Computed values

clean TiN (100) facet, reaction [C4H9S]* + MoCl5 → Cl* + [C4H9S]MoCl4 at a full inhibitor layer of butanethiol (bound by BuSH → C4H9S* + ½ H2; 5.6 per nm²), less one molecule per cell,, simulation cell cross-section 1.78 nm² | r2SCAN+rVV10 (remark: not checked against measurements; from a constrained structure, not a true saddle; the reference layer relaxed to a lower form; the top may be a constrained point on the way into the layer) | transition-state energy (relative to the separated reactants): -0.60 eV
reaction Si3H8* → SiH3SiH2* + SiH3* on Si-terminated C54-TiSi2(111) precovered with 8.8 Si per nm², cell cross-section 1.36 nm^2 | harmonic transition-state theory on RPBE//rev-vdW-DF2 (remark: the reactant is unbound in this method, so this means little) | log10 of the forward rate constant in s⁻¹ (200 °C): 1.3 | log10 of the forward rate constant in s⁻¹ (300 °C): 3.2 | log10 of the forward rate constant in s⁻¹ (400 °C): 4.6
dissociation of PdI⁺ into Pd and I⁺ in the gas phase | ωB97M-V//ωB97X-D3(BJ) (remark: not checked against measurements; includes a large, rough spin-orbit shift; a ground state's spin is unsure) | dissociation energy at 0 K: 3.56 eV
non-crystalline HfO2 with 6.7 surface OH groups per square nanometer, reaction [C2H5O]* + Hf(NMe2)4 → NMe2* + [C2H5O]Hf(NMe2)3 (Hf(NMe2)4 = tetrakis(dimethylamido)hafnium) at a full inhibitor layer of ethanol (bound by EtOH + OH* → C2H5O* + H2O; 5.9 per nm²), less one molecule per cell,, simulation cell cross-section 1.19 nm² | rev-vdW-DF2//r2SCAN+rVV10 (remark: not checked against measurements; a higher saddle may lie on the way; an unconfirmed saddle; one patch of a glass that a learned potential made) | transition-state energy (relative to the separated reactants): 1.67 eV | activation barrier (from the adsorbed state): 2.37 eV
gas-phase reaction Al(CH3O)(CH3)2 → AlH(CH3)2 + HCHO | optB88-vdW//PBE0-D3(BJ) (remark: the same calculation in ωB97M-V missed its lab check on main-group barriers; the saddle lies below the separated products) | activation enthalpy at 298 K (one step): 173.4 kJ/mol
amorphous HfO2 sandwiched between TaN(001) electrodes, Ta atom (bonded to 6 N at 2.15 to 2.27 Å and 1 Ta at 2.85 Å; 4.3 Å into the electrode from the electrode's outer plane) in a stack | LAK ΔSCF on r2SCAN geometries (remark: atoms' shifts narrowly missed their lab check; one small model of the interface) | difference of the Ta 4f binding energy from that of gaseous TaF5 (the solid's counted from the Fermi level, and the gas's from the vacuum level): -11.73 eV | core-level Ta 4f binding-energy shift (relative to the mean line inside the electrode): -0.08 eV
tetragonal P42/nmc ZrO2 co-doped with Sc on 12.5% of cation sites and F on 6.25% of anion sites, cell and ions relaxed to zero stress, single Zr28Sc4O60F4 SQS cell | PBEsol (remark: the same calculation in r2SCAN+rVV10 missed its lab check; the tetragonal cell is distorted, and is tetragonal only on average) | mean static permittivity (at fixed strain): 37.5 | lowest principal static permittivity (at fixed strain): 20.7 | middle principal static permittivity (at fixed strain): 38.7 | highest principal static permittivity (at fixed strain): 52.9
gas-phase EI fragmentation pathway W(CO)2(NH3) + e⁻ → [W(CO)2]⁺ + NH3 + 2e⁻ | CCSD(T)//ωB97X-D3(BJ) (remark: not checked against measurements; a ground state's spin is unsure) | thermochemical threshold energy at 0 K: 8.83 eV
dehydrated amorphous SiO2 with 1.4 free OH groups per nm² and strained, exposed Si atoms, reaction C4H9S* → C4H8 + SH* at a full inhibitor layer of butanethiol (bound by BuSH → C4H9S* + H*; 0.7 per nm²), simulation cell cross-section 1.45 nm² | r2SCAN+rVV10 (remark: one patch of a glass that a learned potential made; the slab has a lower form) | H-S distance at the transition state (a bond that the reaction forms): 2.43 Å | S-C distance at the transition state (a bond that the reaction breaks): 2.79 Å | C-H distance at the transition state (a bond that the reaction breaks): 1.25 Å | lower bound on the transition state's imaginary frequency: 873 cm-1 | zero-point correction to the activation barrier: -0.17 eV
amorphous In-Ga-Zn-O (In:Ga:Zn = 2:1:1), O vacancy (charge +1; the missing O was bonded to 3 In and 1 Zn; nearest metals Zn at 1.9 Å, In at 2.0 Å, In at 2.4 Å, In at 2.7 Å and Zn at 3.5 Å) | LAK on r2SCAN geometries (remark: not checked against measurements; a learned potential made the glass; this form is never the stable one in HSE06) | standard deviation of the whole ESR pattern from In, Ga and H hyperfine splittings: 213.7 mT | standard deviation of the whole ESR pattern from In, Ga and H hyperfine splittings (without the nucleus that adds most): 8.4 mT | participation ratio of the spin (as a share of a cell of about 170 atoms): 0.057
surface reaction BH2Cl_ads → BHCl_ads + H_ads on single-crystal Ru(0001) | rev-vdW-DF2 (remark: this method missed its lab check) | activation barrier from the adsorbed reactant: 0.19 eV | energy of the transition state relative to the gas-phase reactant: -2.45 eV
InGaZnO4 (amorphous, quench rate = 3 K/ps), Zn atom (bonded to 4 O; 2.81 Å from the defect) at interstitial H (charge -1; as a hydroxyl; nearest metals Ga at 2.4 Å, Zn at 2.5 Å, Ga at 2.5 Å, Zn at 2.7 Å and Zn at 2.8 Å) | HSE06 on r2SCAN geometries (remark: such values missed their lab check; a learned potential made the glass; it may ionize in a larger cell; metals trap two of the electrons, and in HSE06 such forms are almost never as stable as charge +1; includes a lasting rearrangement of the glass) | quadrupole coupling C_Q of ⁶⁷Zn: -21.0 MHz
CH2CH2CHCHCH ring adsorbed on Ni/Si-terminated NiSi(111) | rev-vdW-DF2 (remark: this method missed its lab check) | formation energy (against CH4(g) and H2(g)): 3.09 eV
gaseous SnMe2(tBu), name: (tert-butyl)dimethyltin | ωB97M-V//ωB97X-D3(BJ) | change in the cation's energy on relaxing from the neutral's geometry: -0.84 eV | change in the anion's energy on relaxing from the neutral's geometry: -0.55 eV
SiH3/(2×2)-O/Ir(111) with a quarter monolayer of fcc-site O, non-dissociative adsorption, θ = 0.98 nm⁻² | rev-vdW-DF2 (remark: at best metastable, as a reacted form is lower in r2SCAN+rVV10) | shortest bond from adsorbate Si to surface Ir: 2.41 Å
C (Fd-3m), Cu on C's site, in its lowest form at each charge | DD-r2SCAN | relaxation volume (charge 0): 8.9 Å³ | slope of the formation energy with tensile biaxial strain in the (001) plane (charge 0): -464 meV/% | slope of the formation energy with tensile strain under uniaxial stress along [110] (charge 0): -230 meV/%